First-principles data

| formula | symmetry | system | functional | remark | result |
|---|---|---|---|---|---|
| Si | - | Mn_i, energetically preferred configuration in each charge state | HSE06 | - | relaxation volume (charge 0) 3.5 Å³; slope of the formation energy with tensile biaxial strain in the (001) plane (charge 0) -27 meV/%; slope of the formation energy with tensile strain under uniaxial stress along [110] (charge 0, minimum over orientations) -20 meV/%; slope of the formation energy with tensile strain under uniaxial stress along [110] (charge 0, maximum over orientations) -6 meV/% |
| amorphous multicomponent oxide with In, Ga and Zn cations in a mole ratio of 1:1:2 | - | Ga atom (bonded to 4 O; 2.30 Å from the defect) at an O vacancy holding two H (charge +2; as one H on metal and a hydroxyl; the missing O was bonded to 2 In and 2 Zn; nearest metals Zn at 1.8 Å, In at 2.1 Å, In at 2.4 Å, Zn at 3.0 Å and Ga at 3.4 Å) | HSE06 on r2SCAN geometries | such values missed their lab check; a learned potential made the glass | quadrupole coupling C_Q of ⁷¹Ga 11.0 MHz |
| dehydrated surface of amorphous SiO2 bearing strained, exposed Si centers and 1.4 free OH groups per square nanometer | - | reaction MoO2Cl2 → MoO2Cl2* (in which the surface's O-Si bond parts) at a full inhibitor layer of aniline (bound by aniline → C6H6N* + H*; 1.4 per nm²), less one molecule per cell,, 1.45 nm² periodic slab, gas held at 10 Pa | transition-state theory on r2SCAN+rVV10 | not checked against measurements; an unconfirmed saddle; one patch of a glass that a learned potential made; the product can fall back, so it assumes a further step that takes 1 s; the slab has a lower form; with estimated vibrations | log10 of the net rate per site in s⁻¹, ignoring competing reactions (250 °C) 3.0; log10 of the net rate per site in s⁻¹, ignoring competing reactions (400 °C) 1.6; log10 of the net rate per site in s⁻¹, ignoring competing reactions (550 °C) -1.0 |
| an O vacancy with added 2 Cl near the interface of amorphous SiO2 on amorphous InGaZnO4 | - | 0.8 Å into the amorphous InGaZnO4 from interface 1 | HSE06 | one site in one model | net spin moment (charge state +1) 1 μB; largest Hirshfeld spin of one atom, on Cl (charge state +1) 0.80 μB |
| non-crystalline In-Zn oxide of metal composition In:Zn = 1:3 | - | Zn atom (neighbours O at 2.01, 2.02, 2.02 and 2.11 Å; H at 1.80 Å; nearest metal Zn at 2.77 Å; 1.8 Å from the defect) at interstitial H (charge 0; as H on metal; nearest metals Zn at 1.8 Å, Zn at 1.8 Å, Zn at 2.4 Å, Zn at 3.0 Å and Zn at 3.1 Å) | LAK on r2SCAN geometries | a learned potential made the glass; the structure isn't a minimum in HSE06; the isotropic part lacks core polarization; this form is never the stable one in HSE06 | isotropic ⁶⁷Zn hyperfine coupling -14.7 MHz; principal ⁶⁷Zn hyperfine value (smallest in size) -1.3 MHz; principal ⁶⁷Zn hyperfine value (middle in size) -16.3 MHz; principal ⁶⁷Zn hyperfine value (largest in size) -26.4 MHz |
| C | Fd-3m | interstitial K | r2SCAN with HSE06 band edges | the carriers may be the host's own; a lower state may be missing; not converged with the cell's size; such peaks were too low in GaN | emission peak if radiative (hole capture at charge 0) 2.61 eV |
| a Si dangling bond (backed by three C) near the interface of SiO2 on 4H-SiC(1-100) | - | 0.2 Å into the 4H-SiC from interface 1, total charge 0, reaction: Si• + H2 → Si-H + H | RPBE | one path at one site in one model; a doubtful saddle; no saddle lies above both ends; the same calculation in HSE06 missed its lab check | forward barrier 1.17 eV |
| gaseous S2F10 | - | name: disulfur decafluoride | B2GP-PLYP-D3(BJ)//ωB97X-D3(BJ) | - | vertical ionization energy 13.32 eV; adiabatic ionization energy 11.27 eV; adiabatic electron affinity 3.26 eV |